H-passivated Si(100)-2×1 surface made up of H–Si–Si–H dimers, gain peak (mostly the umbrella of CH3 bonded to C) in the infrared difference spectrum (after less before, reacting groups only, field normal to the surface, 20 cm-1 line width) of the step Si-H* + Si(nPr)Cl3 → Si-Si(nPr)Cl2* + HCl, cell area 1.2 nm² by r2SCAN+rVV10 (remark: not checked against measurements; the product may have lower forms) → infrared intensity per cell of a single line as high as the gain peak 2.5 km/mol